Simulation summary

crystal & case & method & remark & nuclear quadrupole coupling constant C_Q of ¹⁷O [MHz] & EFG asymmetry parameter η \\
\hline
amorphous InGaZnO$_{4}$ & O atom (bonded to 2 In, 1 Ga and 1 Zn; 3.59 Å from the defect) at an O vacancy holding one H (charge +1; as H on metal; the missing O was bonded to 2 In and 1 Zn; nearest metals In at 2.1 Å, In at 2.1 Å, Zn at 2.3 Å, Ga at 2.9 Å and Zn at 3.1 Å) & r²SCAN & such values missed their lab check; a learned potential made the glass; the structure isn't a minimum in HSE06 & -2.88 & 0.54 \\